{"formula": "a-InGaZnO4", "case": "O atom (neighbours Zn at 1.97 Å (which has 4 O), Zn at 2.03 Å (4 O), In at 2.11 Å (6 O), In at 2.19 Å (6 O)), defect-free, melt-quenched sample 1, broadened by 1 eV, energy scale aligned to the experimental peak of ZnO", "xc": "LAK with a full core hole on r2SCAN geometries", "remark": "not checked against measurements; a learned potential made the glass", "cross section at the 1st of 3 maxima in the O K-edge NEXAFS spectrum [Mb]": 1.03, "O K-edge XANES peak height (absolute cross section, 2nd of 3 peaks) [Mb]": 0.79, "O K-edge XAS peak height (absolute cross section, 3rd of 3 peaks) [Mb]": 0.57}